Computed values

At the SevenNet-l3i5 (machine-learned potential) level, Fe2Co3Ni3 (P-4m2) shows a volume per atom of 11.0 Å3/atom.
At the PBEsol level, MnAuNiIn (P-43m) shows a volume per atom of 15.4 Å3/atom.
At the PBEsol level, InGaAs₂ (P3m1) shows a volume per atom of 25.4 Å3/atom.
According to rev-vdW-DF2, PbSiGe₂ (P4̄m2) ((001) biaxial strain, ε = -1%) has a volume per atom of 26.7 Å3/atom.
According to PBE+U, LaCr₇O₁₂ (C2/m) has a volume per atom of 10.7 Å3/atom.
According to r2SCAN, Sc₃Y₂GaN₆ (R3) has a volume per atom of 14.3 Å3/atom.
At the PET-OMAD-S (machine-learned potential) level, ScZnAlO₄ (R3m) ((0001) biaxial strain, ε = +2%) shows a volume per atom of 11.0 Å3/atom.
According to PET-MAD-S 1.6 (machine-learned potential), CdZnSe2 (P3m1) has a volume per atom of 25.7 Å3/atom.